First-principles data

[PBE0] In3GaTeSe3 in P3m1: calculated Eg = 1.6 eV
[HSE06@PBE] Li2PdH4 in I4/mmm, +3% biaxial strain in the (001) plane: calculated Eg = 2.5 eV